Computed values

When a near-interface Si dangling bond with three C back-bonds at Al<sub>2</sub>O<sub>3</sub>/4H-SiC(0001) (0.8 Å into the 4H-SiC from interface 1, the Si face, (0001), of 4H-SiC against Al2O3, total charge 0, reaction: Si• + HF → Si-F + H) is calculated with r2SCAN+rVV10 (remark: one path at one site in one model; a route with other bond changes is lower; not checked against measurements), the E<sub>a</sub>,fwd is 0.89 eV and the activation energy of the reverse reaction is 0.76 eV.
We ran HSE06 hybrid DFT on a Si dangling-bond defect with one Si–O and two Si–Si back bonds near the interface of the HfO<sub>2</sub>/nitrided SiO<sub>2</sub> bilayer on (001)-oriented Si (0.4 Å into the Si from interface 1, the upper (001) face of Si against SiO2, total charge 0, reaction: Si• + H2 → Si-H + H) (remark: one path at one site in one model; the released atom ends up bonded, not free; this method missed its lab check) and found that its E<sub>a</sub>,fwd is 0.86 eV.